Calculated properties

crystal  space group  system  method  remark  result  experiment
hexagonal AlN(101̄0)/orthorhombic Ge₂ON₂(010), fit 2  -  -  r2SCAN+rVV10  -  work of separation 3.84 J/m²; shortest distance across 1.84 Å; interface dipole -0.841 eV  -
hexagonal C(0001)/antifluorite K₂Te(111) interface  -  -  r2SCAN+rVV10 with HSE06 band edges  this method failed a lab check: a barrier's change between two metals on one substrate  electron barrier 2.51 eV; hole barrier 0.274 eV  -
W₃Nb₆Ta  P2₁/m  (110) slab  r²SCAN  -  surface energy 2.9 J/m2  -
Pm-3m ScRh3(100) on Fm-3m BaO(100), fit 2  -  -  r2SCAN+rVV10  -  shortest distance across 1.98 Å; interface dipole 2.63 eV  -
Zr(0001)/YF₃(010) stack  -  -  r2SCAN+rVV10  this method failed a lab check: a work of adhesion's change between two substrates  work of separation 0.840 J/m²; work of adhesion (at most twice the metal's surface energy) 0.844 J/m²; contact angle 125 degrees  -
Ta₀.₆Si₀.₄O₂.₃/GaN heterojunction  -  -  r2SCAN with hybrid band edges  a learned potential made the glass  hole barrier 1.40 eV  -
Br dissolved in Al at 850 K  -  -  r²SCAN  -  free energy of segregation to grain boundaries -1.58 eV; segregation energy at the deepest site -1.93 eV; volume added per dissolved atom 12.8 Å³  -
tetragonal MgF₂(100)/tetragonal ZrO₂(100), fit 2  -  -  r2SCAN+rVV10  -  work of separation 0.941 J/m²; shortest distance across 1.93 Å; interface dipole 1.15 eV  -
Hf2Te  C2/m  -  r²SCAN  -  work of adhesion to MgO(001) by r2SCAN 0.33 J/m²; energy of the interface with MgO(001) by r2SCAN 1.37 J/m²; wetting ratio with MgO(001) by r2SCAN 0.27  -
tetragonal SnO(001) covered by trigonal Nd₂O₂S(011̄1)  -  -  r2SCAN+rVV10 with HSE06 band edges  4f levels left out  valence offset (film less substrate) -1.48 eV; conduction offset (film less substrate) 2.17 eV  -
CsCl-type NdCd(100)/tetragonal SnF₄(001) interface  -  -  r2SCAN+rVV10 with HSE06 band edges  this method failed a lab check: a barrier's change between two metals on one substrate; 4f levels left out  electron barrier 0.0193 eV; hole barrier 5.52 eV  -
monoclinic Li₃TaO₄(001) covered by cubic BaZrO₃(100)  -  -  r2SCAN+rVV10 with HSE06 band edges  -  valence offset (film less substrate) 0.451 eV; conduction offset (film less substrate) -1.03 eV  -
rhombohedral CsICl₂(0001)/hexagonal MoTe₂(0001), fit 2  -  -  r2SCAN+rVV10  -  work of separation 0.171 J/m²; shortest distance across 3.69 Å; interface dipole 0.0358 eV  -
C-type Pr₂O₃(110)/cubic Cu₃TaS₄(110)  -  -  r2SCAN+rVV10  -  work of separation 1.04 J/m²; shortest distance across 1.86 Å; interface dipole -1.47 eV  -
hexagonal Cd(0001)/tetragonal Zr₃GeO₈(101)  -  -  r2SCAN+rVV10  -  shortest distance across 2.43 Å; interface dipole 0.580 eV  -
InAs₀.₂₅P₀.₇₅/In₀.₃₁₂₅Al₀.₆₈₇₅As₀.₉₃₇₅P₀.₀₆₂₅ interface (substrate: InP(001))  -  -  HSE06 + SOC  -  electron barrier from the first layer into the second 0.622 eV; hole barrier from the first layer into the second 0.0159 eV; computed first layer's gap 1.09 eV; computed second layer's gap 1.73 eV  -
trigonal HfS₂(0001)/cubic AlP(110)  -  -  r2SCAN+rVV10  -  work of separation 0.220 J/m²; shortest distance across 3.30 Å; interface dipole 0.0533 eV  -
SiO₂  P6₁  (213̄1) slab  r²SCAN  may be polar  surface energy 1.8 J/m2  SiO2 (phase not stated): mean surface energy 0.287 J/m²
cubic RbF(100)/tetragonal SrO₂(001)  -  -  r2SCAN+rVV10  -  work of separation 0.326 J/m²; shortest distance across 2.47 Å; interface dipole -0.864 eV  -
Al₀.₇₅Ga₀.₂₅As₀.₃₇₅Sb₀.₆₂₅/Al₀.₇₅Ga₀.₂₅As₀.₁₈₇₅Sb₀.₈₁₂₅ interface (substrate: InP(001))  -  -  HSE06 + SOC  -  electron barrier from the first layer into the second -0.0640 eV; hole barrier from the first layer into the second -0.162 eV; computed first layer's gap 1.41 eV; computed second layer's gap 1.18 eV  -
tetragonal ZrO₂(100)/pyroxene-type BiGaO₃(001)  -  -  r2SCAN+rVV10  -  work of separation 1.29 J/m²; shortest distance across 2.09 Å; interface dipole -0.624 eV  -
orthorhombic ZrPtGe(100)/rock-salt LiF(100) interface  -  -  r2SCAN+rVV10 with HSE06 band edges  this method failed a lab check: a barrier's change between two metals on one substrate  electron barrier 4.48 eV; hole barrier 7.37 eV  -
tetragonal LuPO₄(100) covered by cubic BaF₂(110)  -  -  r2SCAN+rVV10 with HSE06 band edges  -  valence offset (film less substrate) -1.49 eV; conduction offset (film less substrate) -0.949 eV  -
In₂MgF₄  P4₂/mbc  carriers: holes  HSE06  -  least vertical distance from the holes' band to the next, near its edge, in HSE06 0.00 eV  -
Hf2Ta4N3  P42/mnm  (101) surface  r²SCAN  -  work function 3.5 eV  -
NiAs-type ZrTe  P63/mmc  -  r²SCAN  -  magnetic moment 0.0 μB/atom  -
marcasite-type CuSe₂(010)/zinc-blende AlSb(110), fit 2  -  -  r2SCAN+rVV10  -  shortest distance across 2.37 Å; interface dipole 0.543 eV  -
cubic NbC(100)/tetragonal ZrSiS(001)  -  -  r2SCAN+rVV10  -  work of separation 0.749 J/m²; shortest distance across 2.96 Å; contact potential -1.11 eV  -
In₃ClF₂  P2₁/m  -  HSE06  -  computed band gap 0.2 eV  -
trigonal HfSe₂(0001) covered by fluorite CaF₂(111)  -  -  r2SCAN+rVV10 with HSE06 band edges  -  valence offset (film less substrate) -3.74 eV; conduction offset (film less substrate) 4.76 eV  -
cubic TmAu(100)/tetragonal SnO₂(100), fit 2  -  -  r2SCAN+rVV10  this method failed a lab check: work of separation  work of separation 5.04 J/m²  -
GaS/HfS₂ van der Waals heterostructure  -  -  r2SCAN+rVV10  -  binding energy 13.3 meV/Å²; spacing 3.36 Å; interface dipole -0.0727 eV  -